hydroxylated m-HfO2(-111) with terminal and bridging OH coverages of 2.3 and 2.3 nm⁻², Hf atom (in HHfI2O; bonded to O and 2 I, and to 3 O of the surface) of the adsorbed product of the step O-HfI3* + H2O → O-HfI2(OH)* + HI (earlier: HfI4 binds at O-H and loses I as HI), θ = 0.76 nm⁻² by PBEsol ΔSCF on r2SCAN+rVV10 geometries (remark: not checked against measurements; the product may have lower forms; less sure for a transition metal in a compound) => ΔEB(Hf 4f7/2) relative to Hf bound to 4 I in HfI4(g) -1.48 eV
α-cristobalite SiO2(101) with 4.9 single silanols per nm², Hf atom (in C9H17HfN2O3; bonded to 2 N and 5 C, and to O of the surface) of the adsorbed product of the step O-Hf(C5H5)(NMe2)2* + O3 → O-Hf(C5H5)(NMe2)(NMeCH2-OOOH)* (earlier: HfCp(NMe2)3 binds at O-H and loses NMe2 as HNMe2), coverage 0.61 per nm² by r2SCAN ΔSCF on r2SCAN+rVV10 geometries (remark: not checked against measurements; the product may have lower forms; less sure for a transition metal in a compound) => hafnium 4f7/2 binding energy minus that of hafnium bonded to 3 nitrogen and 5 carbon atoms in gaseous HfCp(NMe2)3 1.19 eV, initial-state part of the Hf 4f7/2 shift (relative to Hf bonded to 3 N and 5 C in gaseous HfCp(NMe2)3) 1.62 eV, final-state (screening) part of the Hf 4f7/2 shift (relative to Hf bonded to 3 N and 5 C in gaseous HfCp(NMe2)3) -0.43 eV